amorphous In-Ga-Zn-O (In:Ga:Zn = 2:1:3), Zn atom (bonded to 4 O; 3.10 Å from the defect) at an O vacancy (charge 0; the missing O was bonded to 2 In and 2 Zn; nearest metals In at 1.3 Å, Zn at 2.1 Å, In at 2.4 Å, Zn at 3.1 Å and Zn at 3.1 Å) | r2SCAN (remark: not checked against measurements; a learned potential made the glass; with the core hole its sign may differ) | initial-state Zn 1s core-level shift (CLS) from the mean Zn binding energy in the defect-free film: 0.32 eV | Zn 1s binding energy shift without final-state effects, relative to the same atom in the absence of the defect: 0.10 eV
a-In-Zn-O (cation ratio In:Zn = 1:5), Zn atom (bonded to 5 O; 3.69 Å from the defect) at an O vacancy (charge 0; the missing O was bonded to 2 In and 2 Zn; nearest metals In at 1.5 Å, Zn at 2.0 Å, In at 2.5 Å, Zn at 2.5 Å and Zn at 3.3 Å) | r2SCAN (remark: not checked against measurements; a learned potential made the glass; includes a lasting rearrangement of the glass; with the core hole its sign may differ) | initial-state Zn 1s core-level shift (CLS) from the mean Zn binding energy in the defect-free film: 0.22 eV | Zn 1s binding energy shift without final-state effects, relative to the same atom in the absence of the defect: -0.17 eV